First-principles data

An O atom (bonded to 1 Ga and 3 Zn; 3.76 Å from the defect) at an O vacancy (charge 0; the missing O was bonded to 1 In, 1 Ga and 2 Zn; nearest metals Ga at 1.5 Å, Zn at 1.7 Å, In at 2.3 Å, Zn at 2.6 Å and Zn at 3.3 Å) in InGaZnO4 in the amorphous state was studied in r2SCAN (remark: not checked against measurements; a learned potential made the glass; with the core hole its sign may differ), where its O 1s XPS binding energy shift (initial-state approximation) referenced to the mean of all O sites in the defect-free film equals 0.27 eV and its initial-state O 1s core-level binding energy shift relative to the same atom in the defect-free structure equals 0.00 eV.